First-principles data

Q: What does DFT (r2SCAN) give for an O atom (bonded to 1 In, 2 Ga and 1 Zn; 2.65 Å from the defect) at an O vacancy (charge 0; the missing O was bonded to 2 In and 2 Zn; nearest metals Zn at 1.5 Å, Zn at 1.9 Å, In at 1.9 Å, In at 2.4 Å and Ga at 3.5 Å) in a-InGaZnO₄ obtained at a quenching rate of 270 K ps⁻¹ (remark: such values missed their lab check; a learned potential made the glass)?
A: The nuclear quadrupole coupling constant C_Q of ¹⁷O is 2.28 MHz and the asymmetry parameter η of the electric field gradient tensor is 0.70.